* rhombohedral SrCoCuZn (space group R3m, No. 160): DFT-LDA (remark: doubtful: it includes the strain energy of another functional's geometry) formation energy from the elements 0.12 eV atom⁻¹
* Sr6SbP5 (space group P31m): PET-OMat-S (machine-learned potential) formation energy from the elements -1.01 eV atom⁻¹